DFT results

Task: estimate the optB88-vdW//rev-vdW-DF2 result for SiBrCH$_{3}$* on Si-terminated C54-TiSi$_{2}$(111) (remark: the same calculation in rev-vdW-DF2 missed its lab check).
Answer: formation energy relative to CH$_{4}$(g), SiH$_{4}$(g), HBr(g) and H$_{2}$(g) -1.16 eV

Task: estimate the scalar-relativistic r2SCAN result for the isolated neutral Be–Pt diatomic system (Pt → Be (at rest), vs. E$_{lab}$, classical scattering on the repulsive part of V(r), lowest state found) (remark: not checked against measurements).
Answer: elastic stopping cross section at 2265 eV 460 eV Å², elastic stopping cross section at 6794 eV 786 eV Å², elastic stopping cross section at 22647 eV 1230 eV Å² and elastic stopping cross section at 67940 eV 1640 eV Å²

Q: What does scalar-relativistic MP2 give for the isolated neutral P–Kr diatomic system (lowest state found, referenced to the free atoms) (remark: not checked against measurements)?
A: The interatomic potential at 1.1 Å is 78.26 eV, the interatomic potential at 1.2 Å is 52.89 eV, the interatomic potential at 1.3 Å is 35.60 eV, the interatomic potential at 1.4 Å is 24.01 eV, the interatomic potential at 1.5 Å is 16.32 eV and the interatomic potential at 1.6 Å is 11.24 eV.

Task: estimate the rev-vdW-DF2 on r2SCAN+rVV10 geometries result for the reaction Si-O + HBr → Si-Br + H-O of one molecule with one Si-O bond in porous organosilicate glass (SiCOH) with two methyl groups to three Si (modelled as Si27C18O45H54) (mean over 3 typical bonds) (remark: barely checked against measurements; the glass is a bond-switching model; probably about 0.2 eV too low, to judge by coupled cluster on molecules).
Answer: E(TS) − E(free molecule) − E(empty glass) 1.12 eV and reaction barrier measured from the molecule's most stable state beside the bond 1.47 eV

Q: What does rev-vdW-DF2 give for ring fragment cyclo[C(CH$_{2}$CH$_{3}$)CH$_{2}$CH$_{2}$CH$_{2}$CH] adsorbed on the Si-terminated CoSi$_{2}$(111) facet?
A: The largest C-C bond length inside the adsorbate is 1.54 angstrom.

Q: What does rev-vdW-DF2 give for the reaction Ir(acac)2* + H* → Ir(acac)* + Hacac* on Al/Ir-terminated IrAl(110) (Hacac: acetylacetone (enol), acac: acetylacetonate) (remark: the barrier may be far too high, as the path may not begin at the reactant's lowest pose; DFT didn't follow the whole path)?
A: The length of the breaking Ir-O bond in the transition state is 2.06 angstrom, the d$_{TS}$(O-H), forming bond is 2.43 angstrom, the magnitude of the imaginary vibrational wavenumber at the saddle point, slab kept rigid is 155 1/cm, the q$_{Bader}$(ads) at the TS is -1.71 e and the change in forward activation energy on including zero-point energy is 0.00 eV.

Task: estimate the rev-vdW-DF2//r2SCAN+rVV10 result for the reaction [C6H5N]H* + MoCl5 → [C6H5N]MoCl4* + HCl at a full inhibitor layer of aniline (bound by aniline → C6H6N* + ½ H2; 2.6 per nm²) on bare Mo(110) (1.54 nm² cell) (remark: not checked against measurements).
Answer: transition-state energy relative to the separated reactants -0.34 eV, reaction energy from the separated reactants to the adsorbed products -1.11 eV and reaction energy to the fully separated products, referenced to the separated reactants -0.54 eV

Q: What does HSE06 hybrid DFT give for interstitial nitrogen in wurtzite GaN (N↑ − N↓ equivalent to 2 μB at q = +1 and 1 μB at q = 0) (remark: from an extrapolated curve; such barriers missed their lab check, and real ones can be far lower)?
A: The classical barrier to electron trapping by the defect in charge state +1, from configuration-coordinate curves is 0.04 eV and the classical thermal barrier for hole capture from the 1D configuration-coordinate model, starting charge state 0 is 0.26 eV.

Q: What does PBEsol ΔSCF on r2SCAN geometries give for gallium-site indium neighboring an oxygen-site vacancy in monoclinic Ga$_{2}$O$_{3}$ (charge 0, on the O site with 3 Ga at 1.84 to 1.94 Å and the Ga site with 4 O at 1.84 to 1.87 Å, atom: Ga with 3 O at 1.86 to 1.91 Å and 1 In at 2.56 Å, 1.7 Å from the defect) (remark: such values missed their lab check, which had only other elements)?
A: The Ga 2p binding energy shift with respect to the corresponding site in the pristine bulk is -0.30 eV and the Ga 2p core-level binding energy shift relative to the average over Ga sites in the perfect crystal is -0.23 eV.

Q: What does GGA-PBEsol give for diamond cubic Si (Fd-3m)?
A: The isotropic on-site force constant of Si is 13.1 eV/Å².

Q: What does HSE06 hybrid DFT give for a near-interface Si dangling bond with three O neighbours in SiO$_{2}$/Si(111) (model 2) (1.2 Å from interface 1 on the amorphous SiO$_{2}$ side) (remark: one site in one model)?
A: The total spin moment in charge state 0 is 1 Bohr magnetons, the length of the shortest bond formed by the Si atom, with O, charge state 0 is 1.622 angstrom, the net atomic charge on the Si atom from IAO population analysis, charge state 0 is 1.38 e and the highest Hirshfeld atomic spin density, on Si, q = 0 is 0.69 Bohr magnetons.

Task: estimate the scalar-relativistic PBE0 result for the isolated neutral Fe–Cs diatomic system (lowest state found, referenced to the free atoms) (remark: not checked against measurements).
Answer: interatomic potential at 2.2 Å 0.905 eV, interatomic potential at 2.4 Å 0.181 eV and interatomic potential at 2.6 Å -0.221 eV